Calculated properties

compound  space group  system  functional  average distance d_avg from Pd to the 12 nearest atoms [angstrom]
Co2Cu3Pd3  Pmmn  2 + 2 superlattice  DFT (r2SCAN)  2.681